Simulation summary

[LDA] Cl6 Cs2 K1 Rh1 [Fm3̄m, #225], Ba_{K}, substitution level 1/4: total spin magnetic moment of the cell = 0.997 μB, largest single-site spin moment (m_max) = 0.208 μB
[PBEsol] cubic elpasolite Cs₂KInCl₆, Hg_{In}, substitution level 1/4: total spin magnetic moment of the cell = 1 μB, largest single-site spin moment (m_max) = 0.159 μB